Simulation summary

the silicon-III(110) surface (hydrogen-terminated film, 4.7 Å thick) was studied in GGA-PBE, where its distance between the film's outermost nuclei other than H equals 4.618 Å and its shortest distance between two atoms other than H equals 2.322 Å.
Within r2SCAN meta-GGA, the 4H-germanium(0001) surface (hydrogen-terminated film, 6.7 Å thick) is found to have a distance between the film's outermost nuclei other than H of 4.002 Å and a shortest distance between two atoms other than H of 2.439 Å.